Computed values

When Mo(PF3)6(g) + 3 O2(g) → Mo(s) + 6 POF3(g) is calculated with ωB97M(2) with measured sublimation enthalpies (remark: the same calculation in ωB97M-V missed its lab check), the reaction enthalpy at 298 K is -14.73 eV.
When the reaction Ru(CH2CHCH2)2(cod)(g) + 28 H2O(g) → Ru(s) + 14 CO2(g) + 39 H2(g) (cod: 1,5-cyclooctadiene) is calculated with ωB97M(2) with measured sublimation enthalpies (remark: the same calculation in ωB97M-V missed its lab check), the reaction enthalpy at 298 K is 11.12 eV.
We ran CCSD(T) with measured sublimation enthalpies on the reaction Ir(CH2CHCH2)3(g) → Ir(s) + 2 CH2CCH2(g) + 3/2 C2H2(g) + 2 H2(g) and found that its reaction enthalpy at 298 K is 5.16 eV.
When the reaction Ni(tmeda)Cl2(g) + 6 SiH3Cl(g) → NiSi2(s) + tmeda(g) + 4 SiCl2(g) + 9 H2(g) (tmeda: tetramethylethylenediamine) is calculated with ωB97M(2) with measured sublimation enthalpies and rev-vdW-DF2's formation energy of the solid (remark: the same calculation in ωB97M-V missed its lab check), the reaction enthalpy at 298 K is 4.36 eV.
We ran ωB97M(2) with measured sublimation enthalpies on the reaction Rh(acac)(CO)2(g) + 21/2 O3(g) → Rh(s) + 4 CO2(g) + 3 CO(g) + 21/2 O2(g) + 7/2 H2O(g) (acac: acetylacetonate) (remark: the same calculation in ωB97M-V missed its lab check) and found that its reaction enthalpy at 298 K is -40.64 eV.
We ran ωB97M(2) with measured sublimation enthalpies and rev-vdW-DF2's formation energy of the solid on the reaction 3 [AlCl3]2(g) + 1/2 [ScBr3]2(g) + 6 H2(g) → Al3Sc(s) + 3 AlBrCl2(g) + 12 HCl(g) (remark: the same calculation in ωB97M-V missed its lab check) and found that its reaction enthalpy at 298 K is 16.62 eV.
We ran ωB97M-V with measured sublimation enthalpies and rev-vdW-DF2's formation energy of the solid on the reaction WOCl4(g) + 4 SiH3CH3(g) → WSi2(s) + 2 SiCl2(g) + CO(g) + 15/2 H2(g) + 3 CH3(g) (remark: this method missed its lab check) and found that its reaction enthalpy at 298 K is 7.03 eV.